At the hybrid DFT (HSE06) level, the (10-10) surface of Ti3Mo3Al2 (R32) (10.2 Å film) shows an electron work function of 3.93 eV.

According to DFT (r2SCAN), Al2PtBa2 (11-20) (No. 166) (6.4 Å slab) (remark: doubtful: it includes the strain energy of another functional's geometry) has a specific surface energy of 0.67 J m-2.

At the PBEsol+DMFT level, indium on the gallium site in GaMnGe (No. 129) (1 of 8 replaced) shows a largest screened d-shell local moment in the paramagnetic phase of 2.668 μ_B and a maximum equal-time d-shell moment of 3.068 μ_B.

According to DFT (PBEsol), Am4As3P (No. 221) has a calculated band gap of 0.00 eV.